DFT results

## tetragonal Sr3CaSe4 [P4/mmm, tetragonal]
r²SCAN and r²SCAN+rVV10 results
static εr: 10.9

## trigonal BaSr(SO4)2 [P-3m1, trigonal]
r2SCAN results
S–O nearest-neighbor distance: 1.47 Å
Sr–O nearest-neighbor distance: 2.47 Å
Ba–O nearest-neighbor distance: 2.84 Å

## Y3ScO6 [R-3], holes
HSE06 + SOC results
remark: The holes are so heavy that they may hop rather than move in bands, which the calculation assumes
thermoelectric power (TEP) at 600 K with doping of 1e+18 per cubic centimetre: 840 μV K⁻¹
thermoelectric power (TEP) at 600 K with doping of 1e+19 per cubic centimetre: 642 μV K⁻¹
thermoelectric power (TEP) at 600 K with doping of 1e+20 per cubic centimetre: 443 μV K⁻¹
thermoelectric power (TEP) at 600 K with doping of 1e+21 per cubic centimetre: 246 μV K⁻¹

## triclinic CuVO3F [P-1, triclinic], 600 K
r2SCAN results
single-grain lattice thermal conductivity κl (a axis, 100 nm grain): 3.5 W/m-K
intragranular κ_lat along the b axis (grain size 100 nm): 2.4 W/m-K
c-axis lattice thermal conductivity of a single 100 nm grain: 3.4 W/m-K